First-principles data

ωB97X-D3(BJ) gives the transition state of the gas-phase ligand exchange SiH2(CH2CH3)(N(CH3)2) + Zn(C2H5)2 → SiH(CH2CH3)2(N(CH3)2) + ZnH(C2H5) (on the singlet potential energy surface) a length of the forming Zn–H bond of 2.07 Å and a Mayer bond index for the forming Zn-H bond of 0.23.